Simulation summary

Formula	Symmetry	System	Theory	Remark	M$_{tot}$ per cell [μB]	Largest local spin magnetic moment μ$_{spin}$ [μB]
β-platinum dioxide	Pnnm	substitutional Al on the Pt site, 1 in 8	PBEsol	doubtful	0.108	0.008
8H-silicon carbide	-	substitutional Mn on the Si site (site 2 of 4), 12.5% Mn	LDA (VWN)	doubtful: the moment doesn't fit the electron count, so bands are partly filled on this k-mesh	2.037	1.932
CsLuTe2	P63/mmc	Zr substituting for Lu, 1 in 8	PBEsol	-	1	0.472
La3InO6	Cmc21	Fe substituting for In, 1 in 4	vdW-DF-cx	-	5	3.842
delafossite AgInO2	R-3m	Cr substituting for Ag, 7.69% Cr	PBEsol	doubtful: the moment doesn't fit the electron count, so bands are partly filled on this k-mesh	4.75	3.209
chalcopyrite copper indium telluride	-	substitutional Co on the Cu site, 1 in 8	r2SCAN	doubtful: the moment doesn't fit the electron count, so bands are partly filled on this k-mesh	2.25	2.040
Ba2Ta2O7	Cmcm	neutral Ba vacancy (12-fold site), 44-atom cell	r2SCAN+rVV10	-	2	0.132
orthorhombic F$_{2}$NP	Cmc2$_{1}$	substitutional Ge on the P site, 1 in 8	rVV10	-	1	0.266